Simulation summary

When Mo3AlC2 (P63/mmc) is calculated with LDA (remark: doubtful: it includes the strain energy of another functional's geometry), the E_f is -0.10 eV per atom.
When a two-dimensional (2D) nanosheet of Bi4Sb2Te9 is calculated with PBEsol, the E_f is -0.15 eV per atom.
When TiGaSb (Fdd2) is calculated with LDA, the E_f is -0.39 eV per atom.
When NbBiNa2O6 (Fm-3m) is calculated with MACE-MPA-0+D3(BJ) (machine-learned potential), the E_f is -1.90 eV per atom.
We ran rev-vdW-DF2 on a two-dimensional (2D) nanosheet of W3NbS8 (Cm) (1 layer) and found that its E_f is -0.95 eV per atom.
When orthorhombic Ni2Ge is calculated with PBEsol, the E_f is -0.36 eV per atom. Measurements on Ni2Ge (Pnma) find a formation enthalpy of -110.1 kJ/mol.
When a two-dimensional (2D) nanosheet of GaInSSe (R3m) (1 layer) is calculated with PBE+D3, the E_f is -0.56 eV per atom.
When AgAu (R-3m) is calculated with PET-MAD-S 1.6 (machine-learned potential), the E_f is -0.04 eV per atom. In experiments on Ag0.5Au0.5 (alloy, Fm-3m), the formation enthalpy is -0.95 kcal/mol, or -0.0412 eV/atom (solid solution).
When Pa2SO3 (Pn-3m) is calculated with PBEsol, the E_f is -2.70 eV per atom.
When Ga5AlAs4Sb2 (P1) is calculated with PBE, the E_f is -0.29 eV per atom.
We ran optB88-vdW on In4HfGeSi2O14 (Cm) (remark: doubtful: it includes the strain energy of another functional's geometry) and found that its E_f is -2.34 eV per atom.
We ran PET-OMat-S (machine-learned potential) on WMoSi4 (P2) and found that its E_f is -0.36 eV per atom.